Simulation summary

We ran DFT (LDA) on the (11-20) surface of Mg4SSe3 (R3m) (6.2 Å film) and found that its ⟨d$_{NN}$⟩ is 2.449 angstrom, its slab thickness between the outermost nuclei is 4.449 angstrom and its shortest interatomic distance is 2.345 angstrom.
When the (10$\bar{1}$0) Hf$_{2}$TiCN$_{2}$ surface (P$\bar{3}$m1, trigonal) (thickness t = 8.3 Å) is calculated with DFT-PBE, the ⟨d$_{NN}$⟩ is 2.079 angstrom, the slab thickness between the outermost nuclei is 7.029 angstrom and the shortest interatomic distance is 1.923 angstrom.
When the (10$\bar{1}$0) ZrTaB$_{2}$ surface (R$\bar{3}$m, rhombohedral) (thickness t = 4.8 Å) is calculated with DFT-PBE, the ⟨d$_{NN}$⟩ is 2.095 angstrom, the slab thickness between the outermost nuclei is 4.239 angstrom and the shortest interatomic distance is 1.777 angstrom.
When the (11$\bar{2}$0) Li$_{2}$Zn surface (R3m, rhombohedral) (thickness t = 7.1 Å) is calculated with DFT-PBE, the ⟨d$_{NN}$⟩ is 2.667 angstrom, the slab thickness between the outermost nuclei is 6.913 angstrom and the shortest interatomic distance is 2.646 angstrom.
We ran DFT-PBE on the (010) B$_{2}$NAs surface (C2/m, monoclinic) (thickness t = 5.3 Å) and found that its ⟨d$_{NN}$⟩ is 1.574 angstrom, its slab thickness between the outermost nuclei is 4.559 angstrom and its shortest interatomic distance is 1.358 angstrom.
We ran DFT-PBEsol on the (110) surface of Ag2Cu2Al (I4mm) (4.2 Å film) and found that its ⟨d$_{NN}$⟩ is 2.513 angstrom, its slab thickness between the outermost nuclei is 2.424 angstrom and its shortest interatomic distance is 2.436 angstrom.
When a sheet of NbWS4 (Pm) (1 layer) is calculated with PBE+D3(BJ), the ⟨d$_{NN}$⟩ is 2.423 angstrom, the distance between the outermost atomic planes is 3.160 angstrom, the a is 3.241 angstrom and the lattice parameter b is 5.626 angstrom.
We ran DFT-PBE on the (0001) Sn$_{3}$Bi$_{2}$ surface (P$\bar{3}$m1, trigonal) (thickness t = 7.0 Å) and found that its ⟨d$_{NN}$⟩ is 3.139 angstrom, its slab thickness between the outermost nuclei is 3.577 angstrom and its shortest interatomic distance is 3.092 angstrom.
We ran DFT-PBEsol on the (001) β-FeB surface (thickness t = 4.0 Å) and found that its ⟨d$_{NN}$⟩ is 1.866 angstrom, its slab thickness between the outermost nuclei is 2.859 angstrom and its shortest interatomic distance is 1.678 angstrom.
We ran DFT-PBE on the (010) alpha-SnS surface (thickness t = 6.0 Å) and found that its ⟨d$_{NN}$⟩ is 2.515 angstrom, its slab thickness between the outermost nuclei is 3.792 angstrom and its shortest interatomic distance is 2.429 angstrom.
When the (010) surface of TeO2 (P212121) (9.9 Å film) is calculated with DFT-PBEsol, the ⟨d$_{NN}$⟩ is 1.890 angstrom, the slab thickness between the outermost nuclei is 9.317 angstrom and the shortest interatomic distance is 1.813 angstrom.
We ran DFT-PBEsol on a 2D sheet of ZrTiSeS$_{3}$O$_{2}$ and found that its ⟨d$_{NN}$⟩ is 2.062 angstrom, its distance between the outermost atomic planes is 6.096 angstrom, its a is 3.393 angstrom, its lattice parameter b is 4.823 angstrom, its mean nearest-neighbour distance of S is 2.248 angstrom and its mean nearest-neighbour distance of O is 1.798 angstrom.
We ran DFT-PBEsol on the (11$\bar{2}$0) GaAl$_{4}$PSb$_{4}$ surface (R3m, rhombohedral) (thickness t = 6.4 Å) and found that its ⟨d$_{NN}$⟩ is 2.567 angstrom, its slab thickness between the outermost nuclei is 4.947 angstrom and its shortest interatomic distance is 2.325 angstrom.
We ran DFT-PBEsol on the (001) tetragonal WSi$_{2}$ surface (thickness t = 3.9 Å) and found that its ⟨d$_{NN}$⟩ is 2.516 angstrom, its slab thickness between the outermost nuclei is 2.483 angstrom and its shortest interatomic distance is 2.483 angstrom.
When a 2D sheet of graphite (C) (P6$_{3}$/mmc, hexagonal) (layer count 1) is calculated with r²SCAN+rVV10, the ⟨d$_{NN}$⟩ is 1.419 angstrom, the distance between the outermost atomic planes is 0.000 angstrom and the a is 2.457 angstrom.
When the (100) SiC surface (Pmma, orthorhombic) (thickness t = 9.0 Å) is calculated with DFT (r2SCAN), the ⟨d$_{NN}$⟩ is 1.766 angstrom, the slab thickness between the outermost nuclei is 7.792 angstrom and the shortest interatomic distance is 1.545 angstrom.